Calculated properties

Sn₃BiTe₄ (R-3m), (10-10) facet, 4.0 Å film; DFT (LDA) (remark: doubtful: the cells may differ in a second way, such as a distortion that only some of them made, so their differences needn't come from the stated change); vacuum work function: 5.05 eV